Crystal	Space group	Case	Method	Work function [eV]
CaNi<sub>2</sub>Si	P6<sub>3</sub>/mmc	(10-10)-oriented surface, a half-occupied layer of Si termination above CaNi<sub>2</sub>	r2SCAN	4.04
AlLa<sub>2</sub>Ni<sub>2</sub>	C2/c	(001)-oriented surface, a half-occupied layer of Al termination above La	r2SCAN	2.92